First-principles data

Task: estimate the HSE result for the (110) surface of TiW<sub>4</sub> (No. 87) (14.9 Å film).
Answer: vacuum work function 4.04 eV

Task: estimate the LDA result for ZrV<sub>2</sub>Ru<sub>3</sub> (No. 123).
Answer: calculated energy gap 0.00 eV

Task: estimate the r²SCAN result for the (010) surface of Y6As5Bi (C2/m) (6.2 Å film).
Answer: γ<sub>surf</sub> 1.62 J/m^2

Task: estimate the GW (G₀W₀@r²SCAN) result for Ba<sub>3</sub>CaGe<sub>2</sub>O<sub>8</sub> (No. 164).
Answer: calculated largest gap near E<sub>F</sub> 6.452 eV and calculated ε(lowest unoccupied) − ε(highest occupied) 6.452 eV